Calculated properties

## amorphous HfO₂ bearing 6.7 OH per nm², with adsorbed SiH₃, molecular adsorbate, areal density 0.84 nm⁻²
r2SCAN+rVV10 results
remark: one small patch, and a learned potential made the glass
minimum Si-O distance between adsorbate Si and surface O: 1.65 Å
largest change in Si-H bond length on adsorption: 0.007 Å